{"formula": "VWCr2", "sg": "Fm-3m", "case": "(110) surface, 6.2 Å film", "xc": "MACE-MPA-0 (machine-learned potential)", "surface formation energy [J/m^2]": 2.93}
{"formula": "(11-20)-oriented NbZr3C2N2 surface", "sg": "No. 166", "case": "d_slab = 4.8 Å", "xc": "HSE12", "remark": "doubtful: it includes the strain energy of another functional's geometry", "surface formation energy [J/m^2]": 3.34}
{"formula": "La2Pd6Zn intermetallic", "sg": "No. 164", "case": "(10-11)-oriented surface, d_slab = 7.6 Å", "xc": "PET-OMAD-S (machine-learned potential)", "surface formation energy [J/m^2]": 1.27}
{"formula": "Li2AgAsS4", "sg": "I-42m", "case": "(100) surface, 11.1 Å film", "xc": "GAM", "remark": "doubtful: it includes the strain energy of another functional's geometry", "surface formation energy [J/m^2]": 0.45}
{"formula": "MoRh2Cu", "sg": "I4/mmm", "case": "(100) surface, 3.8 Å film", "xc": "PBEsol", "surface formation energy [J/m^2]": 2.71}
{"formula": "Cs2PoCl2Br4", "sg": "I4/mmm", "case": "(101) surface, 6.3 Å film", "xc": "HSE06", "surface formation energy [J/m^2]": 0.04}
{"formula": "Sr2CdPAs", "sg": "Cmc21", "case": "(110) surface, 12.6 Å film", "xc": "r2SCAN+D4", "surface formation energy [J/m^2]": 1.03}
{"formula": "hafnium nickel silicide HfNi2Si2", "sg": "No. 129", "case": "(100)-oriented surface, d_slab = 7.4 Å", "xc": "HISS", "remark": "doubtful: it includes the strain energy of another functional's geometry", "surface formation energy [J/m^2]": 2.27}
{"formula": "Fe3PtNi2", "sg": "P4/mmm", "case": "(110) surface, 3.6 Å film", "xc": "PBEsol", "surface formation energy [J/m^2]": 2.54}
{"formula": "(110)-oriented B2 CdLu surface", "case": "d_slab = 15.3 Å", "xc": "PET-MAD-S 1.6 (machine-learned potential)", "surface formation energy [J/m^2]": 1.24}
{"formula": "LaC8", "sg": "P6/mmm", "case": "(10-11) surface, 9.5 Å film", "xc": "TM", "remark": "doubtful: it includes the strain energy of another functional's geometry", "surface formation energy [J/m^2]": 1.73}
{"formula": "La2Pt3PdSn2 intermetallic", "sg": "No. 156", "case": "(11-20)-oriented surface, d_slab = 6.9 Å", "xc": "r2SCAN", "surface formation energy [J/m^2]": 1.10}